formula; symmetry; functional; ρλ along the worst axis [×10⁻¹⁶ Ω m²]
Zn6Mg2Ca; Immm, orthorhombic; r²SCAN; 15.5